First-principles data

We ran r2SCAN on the (110) facet of Ga4Ag2Sc3 in C2/m, monoclinic (11.8 Å thin film) and found that its calculated bandgap energy is 0.00 eV. We ran SCAN+rVV10 on the (110) facet of Ag3Au2Pd2 in C2/m, monoclinic (7.3 Å thin film) and found that its calculated bandgap energy is 0.00 eV. When the (10-10) facet of Cu2RhMg3 in P-3m1, trigonal (3.8 Å thin film) is calculated with BEEF-vdW, the calculated bandgap energy is 0.00 eV. We ran HSE06 on the (001) facet of Sc2As in P4/nmm, tetragonal (22.3 Å thin film) and found that its calculated bandgap energy is 0.00 eV. When a thin film exposing the (110) face of Na2KSb (approximately 8 Å thick, with Ag on the outermost Na sites) is calculated with HISS+SOC, the calculated bandgap energy is 0.00 eV. We ran r2SCANh on HgZnSeTe in C2, monoclinic and found that its calculated bandgap energy is 0.86 eV. We ran r2SCAN+SOC on the (001) facet of NiRh8 in I4/mmm, tetragonal (7.5 Å thin film) and found that its calculated bandgap energy is 0.00 eV. When the (110) surface of La2AuGe in P4/mmm (7.7 Å film) is calculated with BEEF-vdW, the calculated bandgap energy is 0.00 eV. When W3Nb2Ta in P4/mmm, tetragonal is calculated with optPBE-vdW, the calculated bandgap energy is 0.00 eV. When the (110) facet of Pt5Co3 in P4/mmm, tetragonal (9.5 Å thin film) is calculated with HSEsol, the calculated bandgap energy is 0.00 eV. We ran HISS on a sheet of WSTe in Imm2 (2 layers) and found that its calculated bandgap energy is 1.60 eV. We ran HSE06 on the (001) surface of IrAl3 in Cmcm (12.7 Å film) and found that its calculated bandgap energy is 0.00 eV.